First-principles data

Calculations on MoCo2Cu (space group I4/mmm) with HSE yield a computed VBM–CBM gap of 0.00 eV.
With r²SCAN-L, we obtain for a neutral Sn interstitial in TiSnTaS6 (space group Cm) (27-atom cell) a density of states N(E) averaged over approximately E<sub>F</sub> ± 0.4 eV of 0.426 states/eV per atom.
Calculations on a neutral Y vacancy defect (Vac<sub>Y</sub>) (6-fold site) in Y<sub>3</sub>Al<sub>2</sub> (space group P4/mbm) (Y-rich case, periodic cell with 30 atoms) with PET-OMat-S (machine-learned potential) yield an energy of formation of 2.84 eV.
With SOGGA11, we obtain for YPt5AlGa (space group Fmm2) (remark: doubtful: it includes the strain energy of another functional's geometry) an E<sub>mix</sub> (ref. YPt<sub>5</sub>Al<sub>2</sub> and YPt<sub>5</sub>Ga<sub>2</sub>, both I4/mmm) of 1.450 meV atom⁻¹.
With HSE, we obtain for Sc<sub>7</sub>WSi<sub>16</sub> (space group C2) (pair in the middle configuration) (remark: doubtful: it includes the strain energy of another functional's geometry) an energy change ΔE on forming the pair from isolated defects of 0.178 eV.
With r²SCAN+SOC, we obtain for a neutral Ti self-interstitial (Ti<sub>i</sub>) in ZrTiCSe (space group P6<sub>3</sub>mc) (32 atoms per supercell, pure elements as reference) an energy of formation of 4.43 eV.
With r²SCAN+SOC, we obtain for Ta<sub>6</sub>Nb<sub>2</sub>CN<sub>3</sub> (space group P2/m) a density of states N(E) averaged over approximately E<sub>F</sub> ± 0.4 eV of 0.398 states/eV per atom.
Calculations on AgCd2AlTe4 (space group I-42m) with GGA-PBEsol yield a bulk elastic modulus of 45 GPa.